Simulation summary

## PbCdI4 [P2/m], sheet, 1 layer
LDA results
ionization potential (IP): 6.34 eV

## Ta2O5 [Pmmn], (010) surface, 19.5 Å film
PBEsol results
ionization potential (IP): 5.64 eV

## monoclinic Mg3ZnCd2Te6 [Cm], (010) slab, film 6.8 angstroms in thickness
PBEsol+D3 results
ionization potential (IP): 5.38 eV

## BiSb3Te2Se4, atomically thin sheet
HSE06@PBE results
remark: doubtful
ionization potential (IP): 5.51 eV

## SnSSe [P3m1], sheet, 3 layers
r2SCAN+rVV10 results
remark: doubtful
ionization potential (IP): 6.57 eV

## wurtzite ZnTe, (10-10) slab, film 11.1 angstroms in thickness
PBE0@PBE results
ionization potential (IP): 6.01 eV
expt.: ZnTe (cubic): ionisation energy 5.76 eV (298 K, photoelectric threshold)

## alpha-NaFeO2-type KBiS2, (11-20) slab, film 10.2 angstroms in thickness
PBEsol results
ionization potential (IP): 4.37 eV

## rhombohedral MgZn3O4 [R3m], (11-20) slab, film 8.1 angstroms in thickness
PBEsol results
ionization potential (IP): 5.75 eV

## monoclinic AlBN2 [Cm], (010) slab, film 5.3 angstroms in thickness
HSE06@PBE results
ionization potential (IP): 5.91 eV

## monoclinic HfZrS4 [C2/m], atomically thin sheet, 2-layer stack
optB86b-vdW results
ionization potential (IP): 6.47 eV

## rhombohedral MgZnO2 [R-3m], (10-10) slab, film 5.3 angstroms in thickness
RPBE+D3 results
ionization potential (IP): 4.74 eV

## TiSnTeSSe2, sheet
HSE06 results
remark: doubtful: the step to a band edge, which was taken from another method's bands, may not hold here
ionization potential (IP): 5.92 eV

## La2OS2 [Pnma], (010) surface, 8.2 Å film
PBE results
ionization potential (IP): 4.45 eV

## orthorhombic TiGeO4 [Cmmm], (010) slab, film 16.3 angstroms in thickness
vdW-DF2 results
ionization potential (IP): 7.88 eV

## hexagonal RbScO2 [P63/mmc], (11-20) slab, film 4.9 angstroms in thickness
PBE results
ionization potential (IP): 3.00 eV

## rhombohedral Sn2SSe [R-3m], (11-20) slab, film 8.3 angstroms in thickness
HSE06 results
ionization potential (IP): 4.84 eV

## trigonal MgCdSSe [P3m1], (11-20) slab, film 6.3 angstroms in thickness
PBEsol results
ionization potential (IP): 6.14 eV

## wurtzite AlN, (10-10) slab, film 10.8 angstroms in thickness
PBEsol results
ionization potential (IP): 5.78 eV
expt.: AlN (P63mc): ionisation energy 9.5 eV (air-exposed epitaxial film, unchanged after sputter and anneal, synchrotron ARUPS)

## monoclinic YLuCl6 [C2], atomically thin sheet, 3-layer stack
vdW-DF-cx results
ionization potential (IP): 7.99 eV

## ZnS, (110) surface slab, thickness of about 10 Å, with substitution of the outermost S by Te
SCAN results
ionization potential (IP): 4.71 eV

## monoclinic Sc2TiSiO7 [Cm], (010) slab, film 13.1 angstroms in thickness
PBE results
ionization potential (IP): 6.29 eV

## trigonal MgCdSe2 [P3m1], (11-20) slab, film 6.4 angstroms in thickness
PBEsol results
ionization potential (IP): 5.95 eV

## CsLuS2 [P63/mmc], (11-20) surface, 3.9 Å film
PBEsol+D3 results
ionization potential (IP): 4.84 eV

## monoclinic HfO2 [P21/c], (001) surface, 7.9 Å film
LDA results
ionization potential (IP): 7.52 eV

## rhombohedral LiInAsCl [R3m], (11-20) slab, film 6.3 angstroms in thickness
PBEsol results
ionization potential (IP): 5.04 eV

## TlInS2-II, (11-20) slab, film 7.7 angstroms in thickness
PBEsol results
ionization potential (IP): 5.51 eV

## RbAgHfTe3 [P21/m], (001) surface, 10.0 Å film
LAK results
ionization potential (IP): 5.12 eV

## monoclinic Si2GeN4 [P21/m], (010) slab, film 4.4 angstroms in thickness
PBE0@PBE results
ionization potential (IP): 7.11 eV

## monoclinic YGaAlN3 [P21], (100) slab, film 15.3 angstroms in thickness
PBE results
ionization potential (IP): 3.78 eV

## rhombohedral InSbSeTe2 [R3m], atomically thin sheet, 2-layer stack
PBE+D3(BJ) results
remark: doubtful
ionization potential (IP): 5.28 eV

## Hg2ZnTe3 [Imm2], (100) surface, 9.1 Å film
PBE results
ionization potential (IP): 5.06 eV

## wurtzite CdTe [P63mc], (10-10) surface, 4.0 Å film
PBE results
ionization potential (IP): 5.37 eV
expt.: CdTe (F-43m): ionisation energy 5.7 eV